ferric titanate (space group Cmcm, no. 63) by r²SCAN+U => maximum local moment m_max 3.90 μ_B, J_s 0.00 T, energy advantage of parallel spin alignment over the best alternative arrangement -116 meV per magnetic atom
full-Heusler Pd2MnGe by r2SCAN => maximum local moment m_max 4.11 μ_B, J_s 0.85 T, abs(P(E_F)) 6 %, energy advantage of parallel spin alignment over the best alternative arrangement 32 meV per magnetic atom [experiment: saturation moment per atom 0.8 μB (L2_1, additional phase present)]
Ba2ScIrO6 (space group Fm-3m, no. 225) by r2SCAN => maximum local moment m_max 0.82 μ_B, J_s 0.17 T, abs(P(E_F)) 100 %, energy advantage of parallel spin alignment over the best alternative arrangement 39 meV per magnetic atom
Ni4Nb2O9 (space group P-3c1) by r²SCAN+U => maximum local moment m_max 1.69 μ_B, J_s 0.00 T, energy advantage of parallel spin alignment over the best alternative arrangement -9 meV per magnetic atom